Computed values

* Ni2Cu4Ag4Al5 (space group I4/mmm): r2SCAN meta-GGA net spin moment 0.0 μ_B/atom
* Nb2SiTe4 (space group P21/c): r2SCAN+rVV10 net spin moment 0.0 μ_B/atom
* In27BiAs26 (space group F-43m): HSEsol net spin moment 0.0 μ_B/atom
* Ni9IrGe2 (space group Cmmm): r2SCAN meta-GGA net spin moment 0.4 μ_B/atom
* Nb2Au (space group P4/nmm): rev-vdW-DF2 net spin moment 0.0 μ_B/atom
* LiTlBa2Mg4W2O8(PO4)4 (space group C2): r2SCAN meta-GGA net spin moment 0.0 μ_B/atom
* CsTa16Te3Se5 (space group Cm): r2SCAN+rVV10 net spin moment 0.0 μ_B/atom
* La2Ru2Ga3 (space group P-1): r2SCAN meta-GGA net spin moment 0.0 μ_B/atom
* Ni8Pt8B (space group I4/mmm): r2SCAN meta-GGA net spin moment 0.5 μ_B/atom
* BiCuF8 (space group P21/c): HSE06+D3 net spin moment 0.0 μ_B/atom
* BeRh2O4 (space group Fd-3m): r2SCAN meta-GGA net spin moment 0.0 μ_B/atom
* YSbO2S (space group Pnma): HSE06+D3 net spin moment 0.0 μ_B/atom
* Al2WO6 (space group Pbcn): r2SCAN meta-GGA net spin moment 0.0 μ_B/atom
* RaCu2TiS4 (space group P2221): r2SCAN+rVV10 net spin moment 0.0 μ_B/atom
* LuB2C2 (space group Pbam): r2SCAN meta-GGA net spin moment 0.0 μ_B/atom
* RuO4 (space group C2/c): r2SCAN+U net spin moment 0.0 μ_B/atom
* Rb4Sc3Sb3Se8 (space group P-3m1): r2SCAN+rVV10 net spin moment 0.0 μ_B/atom
* TiFeCo2 (space group Fm-3m): r2SCAN meta-GGA net spin moment 1.4 μ_B/atom
* Sr3Cu2Mo4O16 (space group P1): r2SCAN+U net spin moment 0.0 μ_B/atom
* TaWSn (space group P4/nmm): r2SCAN meta-GGA net spin moment 0.0 μ_B/atom
* LiHg2InTe4 (space group I-42m): r2SCAN+rVV10 net spin moment 0.0 μ_B/atom
* Ga31BiAs8P24 (space group R3m): r2SCANh net spin moment 0.0 μ_B/atom
* In4N3 (space group P-4m2): r2SCAN+rVV10 net spin moment 0.0 μ_B/atom
* CoIr2 (space group P63/mmc): r2SCAN meta-GGA net spin moment 0.0 μ_B/atom
* Li9Co8Al19 (space group P-31m): r2SCAN meta-GGA net spin moment 0.0 μ_B/atom
* TiTe2 (space group P-3c1): r2SCAN+rVV10 net spin moment 0.0 μ_B/atom
* LiCu5Pt6O12 (space group P2/m): r2SCAN meta-GGA net spin moment 0.0 μ_B/atom
* RuIrTe4 (space group P21/c): r2SCAN+rVV10 net spin moment 0.0 μ_B/atom
* Ag15CuB16O32 (space group P1): r2SCANh net spin moment 0.0 μ_B/atom
* Sr31Mg16Sb32 (space group Cm): r2SCAN meta-GGA net spin moment 0.0 μ_B/atom
* ScH2Br (space group Pca21): r2SCAN meta-GGA net spin moment 0.0 μ_B/atom
* TbVSi (space group P4/nmm): r2SCAN meta-GGA (remark: 4f moments left out) net spin moment 0.2 μ_B/atom